orthorhombic LaFeO3, substitutional barium impurity at the lanthanum site (BaLa), 1 of 8 replaced; optB88-vdW; DOS within ~0.4 eV of EF 0.570 states/eV per atom; spin polarization around the Fermi energy -53.31 %; total magnetic moment per cell 28.15 Bohr magnetons; highest spin magnetic moment among all atomic sites 3.121 Bohr magnetons
Bi2Sb2S3 (space group R-3m, #166), substitutional tin impurity at the antimony site (SnSb), 1 of 8 replaced; r2SCAN+rVV10; ΔE_sub 0.6 eV